First-principles data

crystal	space group	case	functional	mean atomic volume [Å³ per atom]
Bi1 F2 S2 Sb1	Pmn2_1	-	r2SCAN+rVV10	18.6
Br4 Cd1 Cl2 Ir1 Rb1	C2	(100) biaxial strain, ε = +2.4%	MACE-MPA-0+D3(BJ) (machine-learned potential)	33.1
Ca1 O3 Pd1	C2/m	-	r2SCAN+D3(BJ)-ATM	12.4
Ag1 Au1 Bi6 Sn4	P1	-	PET-MAD-S 1.6 (machine-learned potential)	37.7
Al5 In1 Sb6	R3	-	GGA-PBEsol	30.1
Bi3 Ga4 Sb1	P-43m	-	GGA-PBEsol	30.9
Ba1 Bi1 H1 Hg1	P4/nmm	-	mBEEF	26.6
Al3 As1 P1 Sb1	Cm	-	PET-OMAD-S (machine-learned potential)	23.8
Cd1 Cu2 Ru2 Zn3	Fmmm	(001) biaxial strain, ε = +2%	r²SCAN	14.0
Cr3Si-type Ta3Pt	-	-	optB86b-vdW	17.2
As1 Ga2 In2 P3	R3m	at p = 1 GPa	SOGGA	22.9
Ni3 Si3 Ti2 Zr1	P3m1	(0001) biaxial strain, ε = +3%	MACE-MPA-0 (machine-learned potential)	15.7
Ba1 Sr2 Te4 Zn1	P2/m	-	r²SCAN	36.8
Al3 Co1 Nb3 Si2	P-62m	-	MACE-MPA-0 (machine-learned potential)	14.8
Al3 Fe2 Ga1 Rh6	I4mm	-	HSE	13.3
Mo2 Si1	P-3m1	-	vdW-DF2	15.8